According to PBEsol, rhombohedral Li8PtO6 (#148) has a conduction-band effective mass of 2.99 m_e.
At the LDA level, trigonal Zn2STe (#156) (under an applied pressure of 2 GPa) shows a conduction-band effective mass of 0.15 m_e.